a free-standing (101) film of 8 cation layers cut from tetragonal (P42/nmc) HfO2, indexed on a 3.6 × 3.6 × 5.2 Å cell, with 4 H2O taken up on each face per 45 Å² cell; r²SCAN on r²SCAN+rVV10 geometries (remark: not checked against measurements); ΔE_bulk of the parent phase relative to the m-phase (P21/c): 147.5 meV per cation
slab model of the orthorhombic Pca21 Hf0.5Zr0.5O2 (111) surface (free-standing, 10 cation layers), P ∥ c, alternating Hf/Zr planes, unpassivated; r²SCAN+rVV10 (remark: not checked against measurements); ΔE_bulk of the parent phase relative to the m-phase (P21/c): 38.7 meV per cation; E_vac at the face with positive polarisation charge referenced to E_vac at the face with negative polarisation charge: -3.96 eV
slab model of the orthorhombic Pca21 ZrO2 (101) surface (free-standing, 8 cation layers), polar axis along c, 1 HF adsorbed on each surface per 37 Å² cell; r²SCAN+rVV10 (remark: not checked against measurements); ΔE_bulk of the parent phase relative to the m-phase (P21/c): 34.8 meV per cation